Simulation summary

- Rh3Ni (space group Pmmm), (110) surface, 8.6 Å film: r²SCAN E_vac − EF 5.14 eV
- monoclinic Zr2C (zirconium carbide) (space group C2/m): r²SCAN-L electronic DOS in a window of about ±0.4 eV centered on the Fermi energy 0.593 states/eV per atom
- monoclinic ordered HgS0.6Se0.4 (space group C2): GGA-PBEsol shortest interatomic distance 2.538 Å
- orthorhombic ordered Cd0.2Hg0.8Se0.6Te0.4(100) surface (space group Imm2), thickness t = 8.9 Å: GGA-PBEsol ionisation energy 5.14 eV
- rhombohedral intermetallic Sr2PdZn (space group R3m), Zn_Pd⁰, 28-atom supercell, referenced to the pure elements: PET-MAD-S 1.6 (machine-learned potential) defect formation enthalpy ΔHf 1.22 eV
- B3 BeSe, Cr_Be, substitution level 1/27: HSE (remark: doubtful: it includes the strain energy of another functional's geometry) substitution energy E_sub 1.69 eV
- hexagonal intermetallic Ag3Al(11-20) surface (space group P-6m2), thickness t = 5.8 Å: r²SCAN surface formation energy 1.07 J/m²
- orthorhombic SrSnO3 (space group Pnma), Bi substituting for Sn, 1 in 8: r²SCAN total magnetic moment per cell 0.980 μB, max. atomic spin moment ms 0.154 μB
- monoclinic Cs3BP2 (space group C2/c): r²SCAN E_form -0.58 eV/atom
- rhombohedral GeBi2Te4 (space group R-3m), Si_Bi, substitution level 1/8: rVV10 computed maximum gap around the Fermi energy 0.366 eV, computed ε(lowest unoccupied) − ε(highest occupied) 0.000 eV; vs measured: undoped GeBi2Te4 (R-3m): band gap = 0.18 eV
- cubic intermetallic MgRuIrSn(110) surface (space group F-43m), thickness t = 4.4 Å: SG4 (remark: doubtful: it includes the strain energy of another functional's geometry) surface formation energy 1.80 J/m²
- monoclinic NaCoNi2O6 (sodium cobalt nickel oxide) (space group C2/m), Cl_O (site 1 of 2), substitution level 1/30: HSE lattice constant a 4.814 Å, lattice parameter b 8.340 Å, c 6.013 Å, average of the 3 shortest interatomic distances from the doping site 2.345 Å, ΔV_atom/V_atom 1.894 %
- SrCa2Au3 (space group P4/mmm), (101) surface, 3.4 Å film: WC E_vac − EF 1.87 eV
- hexagonal TiNi6Ge6 (titanium nickel germanide) (space group P6/mmm), (10-11) facet, thickness t = 11.3 Å: GGA-PBEsol E_vac − EF 4.84 eV
- monoclinic In2GaAs3 (indium gallium arsenide) (space group P21): HSE computed maximum gap around the Fermi energy 0.600 eV, computed ε(lowest unoccupied) − ε(highest occupied) 0.600 eV
- triclinic Ti2Nb2C3 (titanium niobium carbide) (space group P-1), Ti_Nb⁰, periodic cell with 28 atoms: r²SCAN+D3(BJ) electronic DOS in a window of about ±0.4 eV centered on the Fermi energy 0.377 states/eV per atom
- hexagonal ordered Sc1.5In0.5N (space group P63/mmc), P_N, dopant: P, 6.25%: GGA-PBEsol electronic DOS in a window of about ±0.4 eV centered on the Fermi energy 0.348 states/eV per atom
- orthorhombic intermetallic TiFePd4 (space group Cmmm), V_Pd⁰ (site 1 of 2), 36-atom supercell, referenced to the pure elements: GGA-PBEsol defect formation enthalpy ΔHf 2.06 eV
- monoclinic ordered BiSbS1.5Te1.5 (space group P2/m), two-dimensional structure, 2L: r²SCAN+D3(BJ) electron affinity χ 4.82 eV
- Nb3Ir (space group Pm-3n), Re substituting for Nb, 1 in 24: r²SCAN-L (remark: doubtful: it includes the strain energy of another functional's geometry) substitution energy E_sub 0.50 eV
- orthorhombic Ti6O (titanium oxide) (space group Cmmm): PBEsol+DMFT largest paramagnetic-state d-shell local moment at long times 0.158 μB, maximum instantaneous local moment of a d shell 1.658 μB, mass enhancement factor 1.255
- ZrRhGa (space group P-62m), (10-10) surface, 6.2 Å film: GGA-PBEsol E_vac − EF 3.98 eV
- tetragonal intermetallic Sc3PdGaSn (space group I4/mmm): SevenNet-l3i5 (machine-learned potential) bulk modulus K 78 GPa
- tetragonal SnSi2As4 (space group P-42m), Si_i⁰, periodic cell with 28 atoms: GGA-PBEsol electronic DOS in a window of about ±0.4 eV centered on the Fermi energy 0.149 states/eV per atom
- monoclinic intermetallic PdAu6In2(010) surface (space group C2/m), thickness t = 4.1 Å: HSEsol (remark: doubtful: it includes the strain energy of another functional's geometry) surface formation energy 1.13 J/m²
- hexagonal intermetallic RuIr (space group P-6m2): r²SCAN electronic DOS in a window of about ±0.4 eV centered on the Fermi energy 0.885 states/eV per atom
- monoclinic intermetallic Sr3Pt7Au2 (space group C2/m), V_Pt⁰ (6-fold site), 36-atom supercell, referenced to the pure elements: HSE (remark: doubtful: it includes the strain energy of another functional's geometry) defect formation enthalpy ΔHf 1.92 eV
- Pt2Ni3Cu5 (space group P-6m2): SevenNet-0 (machine-learned potential) C44 37.33 GPa, ν_VRH 0.386
- trigonal intermetallic Al3NiPt (space group P3m1): HSE12 volume per atom 14.7 A^3/atom
- tetragonal intermetallic Zr2Co2Sn(101) surface (space group P4/mbm), thickness t = 11.9 Å: PET-OMat-S (machine-learned potential) surface formation energy 1.56 J/m²
- tetragonal intermetallic Ru4Pt3 (space group I4/mmm), V_Ru⁰ (site 2 of 2), periodic cell with 35 atoms: r²SCAN average outward displacement of the defect's nearest neighbors -0.034 Å, largest atomic shift in the host crystal 0.076 Å
- CaNiGa6 (space group P4/mmm), Cd substituting for Ga (5-fold site), 1 in 24: r²SCAN+rVV10 (remark: doubtful: it includes the strain energy of another functional's geometry) substitution energy E_sub 0.71 eV